bare θ-TaN(0001), ending in Ta, ordered monolayer of the thiol C6H6S (R-SH → RS* + ½ H2, R = phenyl), 3.84 molecules/nm², 2 per cell
functional: optB88-vdW on rev-vdW-DF2 geometries
remark: not checked against measurements; the uncoated surface has a lower, rebuilt form; a ring has leant over, and binds through its carbons
SAM formation energy per molecule vs the unfunctionalized surface and gas-phase precursor (negative if exothermic): -3.65 eV

elementary step (CH3)3CNH2* → CH3C(CH2)(CH3)NH2* + H* on Cl-covered Mo(110) with 8.0 preadsorbed Cl atoms per nm², slab cell with a surface area of 1.12 nm²
functional: harmonic transition-state theory on rev-vdW-DF2
remark: this method missed its lab check on clean surfaces' barriers; the layer rearranges into a higher form than its reference, and a lower one may exist; the barrier may be too high, as the path starts above the reactants' lowest state; may be too fast, as any rise to the separated fragments isn't counted
log10(kf/s⁻¹) at 200 °C: -1.2
log10(kf/s⁻¹) at 300 °C: 1.1
log10(kf/s⁻¹) at 400 °C: 2.6

N2O adsorbed on monolayer WSe2 (freestanding), intact molecule, surface coverage 0.66 nm^-2
functional: r2SCAN+rVV10
remark: not checked against measurements
adsorption energy E_ads (negative = exothermic): -0.18 eV

hexagonal La2O3 (P-3m1), N on O's site next to Zr on La's site, charge +1, spin 1/2, on the O site with 6 La at a mean 2.73 Å, about C1 symmetry, nucleus: La with 6 O at 2.35 to 2.72 Å and 1 N at 2.76 Å, 2.76 Å from the atom with the most spin
functional: HSE06
remark: this charge is never the stable one; the isotropic part lacks core polarization
A_iso(¹³⁹La): -11.8 MHz
axial component T of the ¹³⁹La A-tensor (A∥ = a_iso + 2T): 1.74 MHz

periclase (MgO), (N_{O} + H_{i}) complex, q = +1, point group Cs, approximately C_3v
functional: RPBE at r2SCAN's lattice
length of the defect's H-N bond: 1.026 Å
H···A distance (A = nearest acceptor faced by the defect H, here O): 2.172 Å

intermediate in the gas-phase formation of RhH(PF3)2 and SiCl(CH3)3 from RhCl(PF3)2 and SiH(CH3)3 via ligand exchange, singlet, containing the reactant's Rh–Cl bond and the product's Rh–H bond but no other reacting bond
functional: PBE0-D3(BJ)//ωB97X-D3(BJ)
remark: not checked against measurements
relative enthalpy ΔH at 298 K (isolated reactants taken as zero): -100.4 kJ mol⁻¹

Si-Si bond-breaking attack of OH⁻(aq) on the Si(SiH3)(OH)2-SiH3 cluster model of silicon, no added explicit waters, c(etchant) = 1 mol dm⁻³, via an associative pathway
functional: LC-ωPBE-D3(BJ)/SMD//B3LYP-D4
remark: this method missed its lab check; with so few waters the separated reactants lie too high, so the etchant seems too reactive
G_rel of the product complex (25 °C, reference: infinitely separated reactants): -141.1 kJ mol⁻¹

an adlayer of CH3O on Si/Ti-terminated Ti5Si3(0001), 1.44 nm² cell
functional: RPBE//rev-vdW-DF2
remark: not checked against measurements
average formation energy per adsorbate at a coverage of 6.9 nm⁻², relative to gas-phase CH4, H2O and H2: 0.35 eV
average formation energy per adsorbate at a coverage of 8.3 nm⁻², relative to gas-phase CH4, H2O and H2: 0.54 eV
average formation energy per adsorbate at a coverage of 9.0 nm⁻², relative to gas-phase CH4, H2O and H2: 0.76 eV